r2SCAN+rVV10 with HSE06 band edges predicts that Fm-3m LuN(100) on P21/c TaON(100) has a valence-band edge of LuN above that of TaON of 2.87 eV and a conduction-band edge of LuN above that of TaON of 0.855 eV.

r2SCAN+rVV10 gives MgV2O6 (001) deposited on CuInSe2 (110) a work of separation of 0.545 J/m^2, a closest atomic contact across the interface of 2.10 Å and an interface dipole (ID) of -0.147 eV.